formula, case, method, remark, result
oxygen interstitial in low-density a-InGaZnO₄ with a density of 5.53 g cm⁻³, "at a site where it rests at charge 0 as a peroxide ion, with O bonded to Zn at 2.00 Å, In at 2.12 Å, Zn at 2.35 Å, In at 2.64 Å, and O bonded to In at 2.09 Å", HSE06 (relaxed in HSE06), "a learned potential made the glass; not checked against measurements, and a related check on crystals missed; one site in one model", effective correlation energy U -0.45 eV
Si dangling bond backed by two C and one N near the nitrided SiO₂/4H-SiC(11-20) interface, 0.7 Å into the 4H-SiC from interface 1, TASK, one site in one model; the same calculation in HSE06 failed its lab check, effective correlation energy U (charge 0) 1.55 eV